| formula | symmetry | case | functional | calculated bandgap energy [eV] |
|---|---|---|---|---|
| Fe3Co4Ni5 | #10 | under +4.5% shear between [001] and [010] | DFT (LDA) | 0.00 |